DFT results

β-Si3N4(0001) (NH2: 6.0 nm⁻², NH: 6.0 nm⁻²), etch step (*N)2(*NH)Si(OH) + HF(g) → (*N)2(*NH)SiF + H2O(g) (HF replacing OH), 1.50 nm² surface cell | r2SCAN+rVV10 | new Si-F bond length in the product 1.61 Å